{"compound": "K3Ho(PO4)2", "space_group": "P21/m", "system": "(10-1) surface, ending in 3 O over K", "method": "r²SCAN", "outer atoms move out from slab middle (O) [Å]": -0.05}
{"compound": "GdScS₃", "space_group": "Pnma", "system": "(121) face, S-terminated, with 2 S, S and S beneath, from the bulk band edges", "method": "r²SCAN", "electron affinity [eV]": 4.22}
{"compound": "Sc₆Al₂O", "space_group": "Fm3̄m", "system": "(110) face, terminated by 3 Sc (out of 4 Sc), with Sc₂Al₂O beneath and, on the other side, terminated by Sc (out of 4 Sc), with Sc₂Al₂O beneath", "method": "r²SCAN", "mean surface energy [J/m²]": 1.59, "mean tensile surface stress averaged over directions [N/m]": 1.3}
{"compound": "LiAuF₄", "space_group": "C2/c", "system": "F vacancy (V_F), 8f position, fractional coordinates 0.13, 0.34, 0.18, synthesis conditions most favouring the defect", "method": "r²SCAN with HSE06 band edges", "formation energy with Fermi level at valence band top (charge +1) [eV]": -0.50, "formation energy with Fermi level at valence band top (charge 0) [eV]": 1.35, "formation energy with Fermi level at valence band top (charge -1) [eV]": 5.16}